DFT results

When Rb2AcUTe4 (space group P2/m) is calculated with HSE06, the calculated band gap is 1.4 eV.